Simulation summary

When TiO2:Y (rutile, 2 Y_Ti + 1 V_O in 24 f.u.) (lowest in energy of the arrangements tried, relaxed to σ_ij = 0, P1 space group, indexed on the ideal rutile cell with a ≤ b) is calculated with LDA (remark: the same calculation in r2SCAN+rVV10 missed its lab check; the rutile cell can't hold a distortion that may lower it; the cell is polar, so this may be a frozen ferroelectric's response; undoped rutile TiO2 comes out much too soft), the soft-mode frequency along a is 40 cm-1, the soft-mode frequency along b is 26 cm-1, the soft-mode frequency along c is 40 cm-1, the soft-mode share of the ionic permittivity along a is 0.16, the soft-mode share of the ionic permittivity along b is 0.12 and the soft-mode share of the ionic permittivity along c is 0.32.
We ran LDA on the perovskite phase of SrTiO3 ((111) film clamped to the lattice of BaSnO3, space group Cc, pseudocubic axes a ≤ b ≤ c) (remark: the same calculation in r2SCAN+rVV10 missed its lab check; the cell is polar, so this may be a frozen ferroelectric's response; r2SCAN+rVV10 missed a lab check of how strain shifts anatase's soft mode; omits the quantum motion that keeps real SrTiO3 non-polar) and found that its soft-mode frequency along a is 126 cm-1, its soft-mode frequency along b is 78 cm-1, its soft-mode frequency along c is 78 cm-1, its soft-mode share of the ionic permittivity along a is 0.29, its soft-mode share of the ionic permittivity along b is 0.26 and its soft-mode share of the ionic permittivity along c is 0.25.
We ran LDA on rutile TiO2 with 1 Si for Ti in 8 formula units ((110) film at +2% biaxial strain, space group P1, the ideal rutile cell's axes a ≤ b) (remark: the same calculation in r2SCAN+rVV10 missed its lab check; functionals disagree on how polar it is; for one orientation of the dopants; the cell is polar, so this may be a frozen ferroelectric's response; r2SCAN+rVV10 missed a lab check of how strain shifts anatase's soft mode; undoped rutile TiO2 comes out much too soft) and found that its soft-mode frequency along a is 45 cm-1, its soft-mode frequency along b is 45 cm-1, its soft-mode frequency along c is 35 cm-1, its soft-mode share of the ionic permittivity along a is 0.14, its soft-mode share of the ionic permittivity along b is 0.41 and its soft-mode share of the ionic permittivity along c is 0.16.
We ran PBEsol on the perovskite phase of CaTiO3 ((001) film pseudomorphic on SrVO3, P21/m phase, pseudocubic notation with a ≤ b) (remark: the same calculation in r2SCAN+rVV10 missed its lab check; its symmetry isn't settled; r2SCAN+rVV10 missed a lab check of how strain shifts anatase's soft mode) and found that its soft-mode frequency along a is 22 cm-1, its soft-mode frequency along b is -14 cm-1, its soft-mode frequency along c is 22 cm-1, its soft-mode share of the ionic permittivity along a is 0.98, its soft-mode share of the ionic permittivity along b is 0.99 and its soft-mode share of the ionic permittivity along c is 0.48.
When TiO2 with a rutile-type crystal structure ((111) thin film with 25% of the strain needed to lattice-match IrO2, C2/m structure, referred to ideal rutile axes a ≤ b) is calculated with r2SCAN+rVV10 (remark: this method missed its lab check; its symmetry isn't settled; r2SCAN+rVV10 missed a lab check of how strain shifts anatase's soft mode; undoped rutile TiO2 comes out much too soft), the soft-mode frequency along a is 110 cm-1, the soft-mode frequency along b is 110 cm-1, the soft-mode frequency along c is 77 cm-1, the soft-mode share of the ionic permittivity along a is 0.44, the soft-mode share of the ionic permittivity along b is 0.44 and the soft-mode share of the ionic permittivity along c is 0.33.
When TiO2 with a rutile-type crystal structure ((111) thin film at an equibiaxial strain of -1%, C2/m phase, axes of the rutile prototype with a ≤ b) is calculated with PBEsol (remark: the same calculation in r2SCAN+rVV10 missed its lab check; its symmetry isn't settled; r2SCAN+rVV10 missed a lab check of how strain shifts anatase's soft mode; undoped rutile TiO2 comes out much too soft), the soft-mode frequency along a is 65 cm-1, the soft-mode frequency along b is 65 cm-1, the soft-mode frequency along c is 65 cm-1, the soft-mode share of the ionic permittivity along a is 0.28, the soft-mode share of the ionic permittivity along b is 0.28 and the soft-mode share of the ionic permittivity along c is 0.53.
We ran LDA on the perovskite phase of NdAlO3 (sp. gr. R-3c, zero applied stress, pseudo-cubic basis with c ≥ b ≥ a) (remark: the same calculation in r2SCAN+rVV10 missed its lab check; functionals give different space groups) and found that its soft-mode frequency along a is 156 cm-1, its soft-mode frequency along b is 156 cm-1, its soft-mode frequency along c is 156 cm-1, its soft-mode share of the ionic permittivity along a is 0.39, its soft-mode share of the ionic permittivity along b is 0.39 and its soft-mode share of the ionic permittivity along c is 0.39.
When perovskite SrTiO3 with 1 Zr for Ti in 4 formula units ((111) film at 0% biaxial strain, space group P1, pseudocubic axes a ≤ b ≤ c) is calculated with LDA (remark: the same calculation in r2SCAN+rVV10 missed its lab check; for one orientation of the dopants; the cell is polar, so this may be a frozen ferroelectric's response; r2SCAN+rVV10 missed a lab check of how strain shifts anatase's soft mode; omits the quantum motion that keeps real SrTiO3 non-polar), the soft-mode frequency along a is 87 cm-1, the soft-mode frequency along b is 91 cm-1, the soft-mode frequency along c is 53 cm-1, the soft-mode share of the ionic permittivity along a is 0.69, the soft-mode share of the ionic permittivity along b is 0.46 and the soft-mode share of the ionic permittivity along c is 0.15.